Simulation summary

Compound & Symmetry & System & Functional & Remark & Result & experiment \\
\hline
Co3Zn & Imm2 & - & MACE-MPA-0 (machine-learned potential) & - & shear modulus (Hill average) 61.29 GPa; Young's modulus (Hill average) 164.4 GPa; Poisson's ratio (Hill average) 0.341; longitudinal speed of sound in a polycrystal 5.419 km/s; transverse speed of sound in a polycrystal 2.660 km/s; elastic Debye temperature 392.8 K & - \\
HfZrO4 & Pm & - & WC & - & shear modulus (Hill average) 76.50 GPa; Young's modulus (Hill average) 207.5 GPa; Poisson's ratio (Hill average) 0.356; longitudinal speed of sound in a polycrystal 6.442 km/s; transverse speed of sound in a polycrystal 3.043 km/s & - \\
Ni3Pt4Co2Fe3 & P2/m & - & PET-OMat-S (machine-learned potential) & - & shear modulus (Hill average) 93.72 GPa; Young's modulus (Hill average) 231.8 GPa; Poisson's ratio (Hill average) 0.237; longitudinal speed of sound in a polycrystal 4.508 km/s; transverse speed of sound in a polycrystal 2.647 km/s; elastic Debye temperature 373.0 K & - \\
PdSi2 & Fm-3m & - & PET-MAD-S 1.6 (machine-learned potential) & - & shear modulus (Hill average) 13.46 GPa; Young's modulus (Hill average) 39.03 GPa; energy relative to the C2/m structure -39.96 meV/atom; Poisson's ratio (Hill average) 0.450; longitudinal speed of sound in a polycrystal 5.130 km/s; transverse speed of sound in a polycrystal 1.546 km/s & - \\
BaCaSbBr & R-3m & - & r²SCAN & - & shear modulus (Hill average) 13.99 GPa; Young's modulus (Hill average) 36.32 GPa; elastic constant C11 48.36 GPa; elastic constant C12 25.91 GPa; elastic constant C13 21.14 GPa & - \\
Ir3Al3Si & R-3m & - & PET-OMat-S (machine-learned potential) & - & shear modulus (Hill average) 60.19 GPa; Young's modulus (Hill average) 163.1 GPa; elastic constant C11 299.8 GPa; elastic constant C12 153.6 GPa; elastic constant C13 116.7 GPa; elastic constant C33 308.1 GPa & - \\
In2SnI6 & R3 & - & SevenNet-0+D3(BJ) (machine-learned potential) & - & shear modulus (Hill average) 4.88 GPa; Young's modulus (Hill average) 13.24 GPa; elastic constant C11 24.52 GPa; elastic constant C12 11.68 GPa; elastic constant C13 11.41 GPa; elastic constant C33 20.83 GPa & - \\
PbSnW6 & Pm-3 & - & MACE-MPA-0 (machine-learned potential) & - & shear modulus (Hill average) 69.30 GPa; Young's modulus (Hill average) 192.5 GPa; elastic constant C11 469.2 GPa; elastic constant C12 199.7 GPa; elastic constant C44 42.89 GPa; Poisson's ratio (Hill average) 0.389 & - \\
Al3NP2 & P3m1 & with the lattice vectors of Ga3NP2 & GGA-PBEsol & - & shear modulus (Hill average) 45.57 GPa; Young's modulus (Hill average) 118.2 GPa; elastic constant C11 151.0 GPa; elastic constant C12 66.24 GPa; elastic constant C13 55.92 GPa; elastic constant C33 221.3 GPa & - \\
La5As4Bi & R-3m & - & SevenNet-l3i5 (machine-learned potential) & - & shear modulus (Hill average) 28.55 GPa; Young's modulus (Hill average) 74.15 GPa; elastic constant C11 95.84 GPa; elastic constant C12 37.11 GPa; elastic constant C13 49.67 GPa; elastic constant C33 87.24 GPa & - \\
Co2Se3 & P21/m & - & MACE-MPA-0 (machine-learned potential) & - & shear modulus (Hill average) 35.26 GPa; Young's modulus (Hill average) 90.17 GPa; Poisson's ratio (Hill average) 0.279; longitudinal speed of sound in a polycrystal 4.147 km/s; transverse speed of sound in a polycrystal 2.298 km/s; elastic Debye temperature 292.8 K & - \\
SnAl4Sb2Se & I-42m & with the lattice vectors of Ga4SnSb2Se & MACE-MPA-0 (machine-learned potential) & - & shear modulus (Hill average) 21.40 GPa; Young's modulus (Hill average) 56.19 GPa; elastic constant C11 69.77 GPa; elastic constant C12 41.69 GPa; elastic constant C13 39.17 GPa; elastic constant C33 70.72 GPa & - \\
GaNaGeSe4 & I-4 & - & MACE-MPA-0 (machine-learned potential) & - & shear modulus (Hill average) 11.74 GPa; Young's modulus (Hill average) 29.78 GPa; elastic constant C11 43.12 GPa; elastic constant C12 10.67 GPa; elastic constant C13 16.82 GPa; elastic constant C33 23.26 GPa & - \\
wurtzite HgS & P6_3mc & - & r2SCAN+D3(BJ) & - & shear modulus (Hill average) 13.88 GPa; Young's modulus (Hill average) 38.69 GPa; energy relative to the P3221 structure 35.99 meV/atom; Poisson's ratio (Hill average) 0.394; longitudinal speed of sound in a polycrystal 3.249 km/s; transverse speed of sound in a polycrystal 1.361 km/s & HgS (cinnabar, P3121): longitudinal speed of sound 2.4 km/s, transverse speed of sound 1.27 km/s \\
MgSb2O6 & P-31m & - & vdW-DF2 & - & shear modulus (Hill average) 58.94 GPa; Young's modulus (Hill average) 149.8 GPa; elastic constant C11 246.5 GPa; elastic constant C12 106.4 GPa; elastic constant C13 51.43 GPa & - \\
ferroelectric TaLiO3 & - & - & GGA-PBEsol & - & shear modulus (Hill average) 91.55 GPa; Young's modulus (Hill average) 223.2 GPa; elastic constant C11 236.8 GPa; elastic constant C12 52.46 GPa; elastic constant C13 86.74 GPa & shear modulus 92.02 GPa (trigonal, 298 K, Hill average of measured adiabatic single-crystal elastic constants), Young's modulus 200 GPa (approximate value), C11 229.8 GPa (single crystal), C12 47 GPa (single crystal, 298 K), C13 80 GPa (trigonal, single crystal, 293 K, ultrasonic) \\
Pd4Zn5 & I4/mmm & - & PET-OMat-S (machine-learned potential) & - & shear modulus (Hill average) 25.93 GPa; Young's modulus (Hill average) 72.41 GPa; elastic constant C11 138.3 GPa; elastic constant C12 102.2 GPa; elastic constant C13 107.9 GPa; elastic constant C33 136.8 GPa & - \\
U3Si & I4/mmm & starting from orthorhombic Fmmm & PET-OMat-S (machine-learned potential) & - & shear modulus (Hill average) 93.85 GPa; Young's modulus (Hill average) 227.1 GPa; elastic constant C11 294.6 GPa; elastic constant C12 30.57 GPa; elastic constant C13 69.64 GPa; elastic constant C33 244.2 GPa & U3Si (I4/mcm): Young's modulus 189.27 GPa (293 K) \\
Ru3Ir2NiAl2 & P4/mmm & - & PET-OMat-S (machine-learned potential) & - & shear modulus (Hill average) 134.8 GPa; Young's modulus (Hill average) 339.2 GPa; elastic constant C11 448.9 GPa; elastic constant C12 109.1 GPa; elastic constant C13 178.8 GPa; elastic constant C33 292.6 GPa & - \\
Tl5Br4I & C2/m & - & PET-OMAD-S (machine-learned potential) & - & shear modulus (Hill average) 6.59 GPa; Young's modulus (Hill average) 17.82 GPa; Poisson's ratio (Hill average) 0.352; longitudinal speed of sound in a polycrystal 2.071 km/s; transverse speed of sound in a polycrystal 0.989 km/s; elastic Debye temperature 100.1 K & - \\
AsNi2GaO6 & R3 & - & MACE-MPA-0 (machine-learned potential) & - & shear modulus (Hill average) 79.77 GPa; Young's modulus (Hill average) 211.1 GPa; elastic constant C11 346.4 GPa; elastic constant C12 161.1 GPa; elastic constant C13 123.3 GPa; elastic constant C33 294.0 GPa & - \\
PtCaP6 & C2/m & - & PET-OMat-S (machine-learned potential) & - & shear modulus (Hill average) 21.90 GPa; Young's modulus (Hill average) 56.14 GPa; Poisson's ratio (Hill average) 0.281; longitudinal speed of sound in a polycrystal 4.198 km/s; transverse speed of sound in a polycrystal 2.315 km/s; elastic Debye temperature 276.7 K & - \\
Na6H4ClF & C2/m & - & GGA-PBEsol & - & shear modulus (Hill average) 17.45 GPa; Young's modulus (Hill average) 42.60 GPa; Poisson's ratio (Hill average) 0.221; longitudinal speed of sound in a polycrystal 5.209 km/s; transverse speed of sound in a polycrystal 3.119 km/s & - \\
Pd3P2O8 & P-1 & - & MACE-MPA-0 (machine-learned potential) & - & shear modulus (Hill average) 22.45 GPa; Young's modulus (Hill average) 57.43 GPa; Poisson's ratio (Hill average) 0.279; longitudinal speed of sound in a polycrystal 4.065 km/s; transverse speed of sound in a polycrystal 2.250 km/s; elastic Debye temperature 304.9 K & - \\
Ga10N8AsP & C222 & - & PET-MAD-S 1.6 (machine-learned potential) & - & shear modulus (Hill average) 75.28 GPa; Young's modulus (Hill average) 193.9 GPa; Poisson's ratio (Hill average) 0.288; Vickers hardness (empirical estimate) 11.37 GPa; longitudinal speed of sound in a polycrystal 6.575 km/s; transverse speed of sound in a polycrystal 3.589 km/s & - \\
ZnCu2Au6 & Fmmm & - & PET-OMat-S (machine-learned potential) & - & shear modulus (Hill average) 20.42 GPa; Young's modulus (Hill average) 58.17 GPa; Poisson's ratio (Hill average) 0.424; longitudinal speed of sound in a polycrystal 3.149 km/s; transverse speed of sound in a polycrystal 1.142 km/s; elastic Debye temperature 152.6 K & - \\
K2CdCl2Br2 & I4/mmm & - & PET-OMat-S (machine-learned potential) & - & shear modulus (Hill average) 7.03 GPa; Young's modulus (Hill average) 18.65 GPa; elastic constant C11 34.68 GPa; elastic constant C12 8.44 GPa; elastic constant C13 11.51 GPa; elastic constant C33 29.66 GPa & - \\
Li5PO5 & C2/m & - & MACE-MPA-0 (machine-learned potential) & - & shear modulus (Hill average) 80.23 GPa; Young's modulus (Hill average) 189.1 GPa; Poisson's ratio (Hill average) 0.179; longitudinal speed of sound in a polycrystal 8.888 km/s; transverse speed of sound in a polycrystal 5.560 km/s; elastic Debye temperature 894.4 K & - \\
Cu3AgRu2 & Amm2 & - & PET-OMat-S (machine-learned potential) & - & shear modulus (Hill average) 31.27 GPa; Young's modulus (Hill average) 88.30 GPa; Poisson's ratio (Hill average) 0.412; longitudinal speed of sound in a polycrystal 4.551 km/s; transverse speed of sound in a polycrystal 1.762 km/s; elastic Debye temperature 248.2 K & - \\
BiInKH & P3m1 & - & rev-vdW-DF2 & - & shear modulus (Hill average) 12.07 GPa; Young's modulus (Hill average) 29.96 GPa; elastic constant C11 51.95 GPa; elastic constant C12 18.76 GPa; elastic constant C13 10.09 GPa; elastic constant C33 18.31 GPa & - \\
TiHfN & P4/nmm & with the lattice vectors of HfCrN & GGA-PBEsol & doubtful & shear modulus (Hill average) 133.7 GPa; Young's modulus (Hill average) 347.7 GPa; elastic constant C33 367.7 GPa; Poisson's ratio (Hill average) 0.300; longitudinal speed of sound in a polycrystal 6.392 km/s; transverse speed of sound in a polycrystal 3.417 km/s & - \\
C14H14PtO16 & P-1 & - & rVV10 & - & shear modulus (Hill average) 9.98 GPa; Young's modulus (Hill average) 26.40 GPa; Poisson's ratio (Hill average) 0.322 & - \\